Crystal & Case & Functional & Remark & Minimum O-Zn distance between adsorbate O and surface Zn [Å] & d$_{min}$(H···O) of O-H···O hydrogen bonds, adsorbate H to acceptor [Å] & Largest change in O-H bond length on adsorption [Å] \\
\hline
H2O adsorbed on bare amorphous InGaZnO4 & coverage 0.86 per nm², intact & r2SCAN+rVV10 & one small patch, and a learned potential made the glass; at best metastable, as a reacted form is lower in r2SCAN+rVV10 & 2.03 & 1.55 & 0.074 \\